First-principles data

MgSrZn, (001) thin film, slab thickness of about 8 Å, surface indexed in the ordered cell / LDA / density of states within about 0.2 eV of the Fermi energy 0.742 states/eV per atom
tetragonal BaCo₂Ge₂(100) surface in I4/mmm, slab thickness = 4.0 Å / MS0 / density of states within about 0.2 eV of the Fermi energy 0.436 states/eV per atom / largest atomic spin magnetic moment 1.228 μ_B
tetragonal Sc₄Y in I4/m / TM / density of states within about 0.2 eV of the Fermi energy 1.958 states/eV per atom
tetragonal AgIn₄Rh₅ in P4/mmm / PBEsol / density of states within about 0.2 eV of the Fermi energy 0.385 states/eV per atom